DFT results

With DFT-HSE06, we obtain for As5Ga4In (I-4m2, #119) a V/N of 24.0 Å³ per atom.
With DFT-r2SCAN, we obtain for Zn_Ga in As4GaIn5P2 (P3m1, #156) (sublattice concentration 1/4) a calculated maximum gap around the Fermi energy of 0.356 eV and a calculated occupied-unoccupied gap of 0.000 eV.
With DFT-PBEsol, we obtain for the (100) surface of Ag5Al3 (C2/m) (4.6 Å film) a near-Fermi-level density of states (DOS, window half-width ≈ 0.2 eV) of 0.365 states/eV per atom.
With DFT-r2SCAN, we obtain for Pb5S4Se4Sn2Tl (P1, #1) (near pair) an energy change ΔE on forming the pair from isolated defects of -0.171 eV.
Calculations on InN2Sc3Zn2 (Amm2, #38) with DFT-r2SCAN yield a V/N of 15.7 Å³ per atom.
With DFT-HSE06, we obtain for a neutral Zr-on-Al antisite in ZrGa2Al (I-4m2) (36-atom cell, from the pure elements) (remark: doubtful: it includes the strain energy of another functional's geometry) a ΔEf of 1.10 eV.
Calculations on an ultrathin sheet of Hf2S9SeSn3 (Cm, #8) (N = 2 layers) with TASK yield a CBM depth below vacuum of 5.01 eV.
With DFT-r2SCAN, we obtain for a (11-20)-oriented surface of CSY2 (P63/mmc, #194) (7.3 Å thin film) a γ_surf of 1.50 J/m^2.
Calculations on CaCuPdZn (R3m, #160) with DFT-PBEsol yield a lowest ω_opt(Γ) (< 0 if imaginary) of 83.71 cm⁻¹.
Calculations on a slab model of the (10-10) surface of GaMgPd (~8 Å thick, indexed on the ordered crystal's axes, outermost Ga replaced by In) with HISS (remark: doubtful) yield an electron work function of 4.28 eV.
Calculations on a neutral In-on-Ag antisite (site 2 of 5) in Ag14InSn (P4/mmm) (32-atom cell) with DFT-PBEsol yield a near-Fermi-level density of states (DOS, window half-width ≈ 0.4 eV) of 0.295 states/eV per atom.
With DFT-r2SCAN, we obtain for a (110)-oriented surface of full-Heusler NbNi2Sn (13.0 Å thin film) a γ_surf of 1.42 J/m^2.
Calculations on Ga_Sn (site 2 of 3) in Mg4Pd2Sn5 (P2/m, #10) (sublattice concentration 1/15) with DFT-HSE06 yield a near-Fermi-level density of states (DOS, window half-width ≈ 0.4 eV) of 0.311 states/eV per atom.
With DFT-r2SCAN, we obtain for Bi_As in AsBaGaRh2 (I4mm, #107) (sublattice concentration 1/5) a cell parameter a of 4.249 Å, a cell parameter along the c axis of 12.08 Å, an average of the 4 shortest interatomic distances from the doping site of 2.659 Å and a ΔV/V (per-atom volumes) of 2.092 %.
Calculations on a (100) film of YZrAs (about 8 Å thick (on the ordered crystal's own axes)) with DFT-PBEsol yield an electron work function of 3.57 eV.
With HISS, we obtain for Sc2CuGa2 (C2/m) a near-Fermi-level density of states (DOS, window half-width ≈ 0.2 eV) of 0.336 states/eV per atom.
With BEEF-vdW, we obtain for MoP (molybdenum phosphide) (I41md, #109) (remark: doubtful: it includes the strain energy of another functional's geometry) an E_form of -0.60 eV atom⁻¹.
Calculations on S_O in Ba2BiKO (P2/m, #10) (sublattice concentration 1/6) with r2SCAN+D3(BJ)-ATM yield a calculated maximum gap around the Fermi energy of 0.594 eV and a calculated occupied-unoccupied gap of 0.594 eV.
Calculations on a (100)-oriented surface of AgLaOSe (P4/nmm, #129) (8.2 Å thin film) with DFT (LDA) yield an ionization energy of 4.00 eV.
Calculations on CdMgSSeTe2Zn2 (P1, #1) with MACE-MPA-0+D3(BJ) (machine-learned potential) yield an E_form of -0.66 eV atom⁻¹.
Calculations on the (010) surface of Cu2GeS3 (Imm2) (16.5 Å film) with SG4 yield an electron work function of 4.64 eV.
With DFT-PBEsol, we obtain for a (001)-oriented surface of GeO4Si (P21/c, #14) (4.7 Å thin film) a γ_surf of 1.15 J/m^2.
With vdW-DF-cx, we obtain for a (010) film of Hf3Pt2PdZnIn2 (about 13 Å thick ({10-10} on the underlying hexagonal axes), with Al for the outermost In) a near-Fermi-level density of states (DOS, window half-width ≈ 0.2 eV) of 0.654 states/eV per atom.
With TASK, we obtain for a (001)-oriented surface of Al4GaN5 (Immm, #71) (21.7 Å thin film) a CBM depth below vacuum of 2.17 eV.